Computed values

Crystal  Symmetry  Case  Functional  DOS within ~0.4 eV of E$_F$ [states/eV per atom]
Pt$_2$Ca  P6$_3$/mmc  -  DFT (PBEsol)  0.568
VW$_3$S$_4$Se$_4$  Cm  neutral tungsten vacancy (site 1 of 3), 24 atoms per supercell  DFT (r2SCAN)  0.403